- amorphous SiO2 surface with 1.4 free OH/nm², etch step (*O)3SiF + HF(g) + NH3(g) → (*O)2SiF2 + *OH + NH3(g) (HF breaking the Si-O back bond, with NH3 as the proton's relay), at the Si atom initially bonded to one F (1.58 Å) and three O (1.63, 1.63, 1.65 Å), 1.65 Å bond cleaved, 1.45 nm² surface cell: rev-vdW-DF2//r2SCAN+rVV10 (remark: r2SCAN+rVV10 missed its lab check on barriers; a barrierless path may exist; a higher saddle may lie on the way; one patch of a glass that a learned potential made; one site of one small amorphous model; the saddle covers only a later part of the step; the surface is metastable, as it has a lower form) ΔE‡ relative to the initial state of the path 0.08 eV, transition-state energy minus the sum of the isolated reactant energies -1.34 eV, overall energy barrier (largest increase from any state to a subsequent one, including desorption) 0.58 eV